Computed values

According to r2SCAN+rVV10, orthorhombic LaReO₄(CO₃) (No. 29) has a net moment of 0.00 μB per atom.
According to PBE0, triclinic GdY₇Si₈O₂₈ (No. 1) (remark: the magnetic order is undecided) has a net moment of 0.16 μB per atom.
According to r2SCAN meta-GGA, tetragonal LiMg₄GaF₁₂ (No. 109) has a net moment of 0.00 μB per atom.
At the r2SCAN+rVV10 level, tetragonal LaDyO₂Cl₂ (No. 129) (remark: 4f moments left out) shows a net moment of 0.00 μB per atom.
At the r2SCAN meta-GGA level, cubic TiNbMnFe (No. 216) shows a net moment of 0.00 μB per atom.
According to HSE06+D3, CuBr (P6222) has a net moment of 0.00 μB per atom.
According to r2SCAN+D4, monoclinic ThPaSe₄ (No. 10) has a net moment of 0.00 μB per atom.
At the r2SCAN meta-GGA level, orthorhombic BaLa₆Al₂ThN₆ (No. 38) (remark: the magnetic order is undecided) shows a net moment of 0.06 μB per atom.
At the r2SCAN meta-GGA level, Hf3N4 (P63/m) shows a net moment of 0.00 μB per atom.
At the r2SCAN meta-GGA level, rhombohedral Y₂₆Ni₅Co₉Si₁₃I₂₅ (No. 146) (remark: the magnetic order is undecided) shows a net moment of 0.07 μB per atom.
At the r2SCAN meta-GGA level, triclinic CuIn₄Nb₅O₂₀ (No. 2) (remark: the magnetic order is undecided) shows a net moment of 0.00 μB per atom.
At the r2SCAN+rVV10 level, orthorhombic Ba₂Ga₂Se₅ (No. 61) shows a net moment of 0.00 μB per atom.
According to r2SCAN meta-GGA, Rh2Ir5Sn6Po2 (P-3m1) has a net moment of 0.00 μB per atom.
According to r2SCAN meta-GGA, Re7CN2 (P63/mmc) has a net moment of 0.00 μB per atom.
According to r2SCAN+rVV10, rhombohedral Y₂Mg₂Si₂Te (No. 166) has a net moment of 0.00 μB per atom.
At the r2SCAN+rVV10 level, AgInSe2 (R-3m) shows a net moment of 0.00 μB per atom.
According to r2SCAN meta-GGA, trigonal SrBiSbO₆ (No. 149) has a net moment of 0.00 μB per atom.
According to r2SCAN+rVV10, monoclinic KSc₃O₅ (No. 12) has a net moment of 0.00 μB per atom.
According to r2SCAN+rVV10, Hf2CuGe3Te (P4/nmm) has a net moment of 0.00 μB per atom.
According to HSE06 hybrid DFT, monoclinic Ba₃Sr₉Bi₄Br₁₂ (No. 5) has a net moment of 0.00 μB per atom.
According to r2SCAN meta-GGA, orthorhombic GdBeAlO₄ (No. 62) has a net moment of 0.00 μB per atom.
At the r2SCAN+U level, Ca2Ni3O8 (C2/m) shows a net moment of 0.00 μB per atom.
At the r2SCAN meta-GGA level, monoclinic Cs₂Ti₂O₅ (No. 12) shows a net moment of 0.00 μB per atom.
At the r2SCAN meta-GGA level, Cd2Hf5N4 (P63/mmc) shows a net moment of 0.00 μB per atom.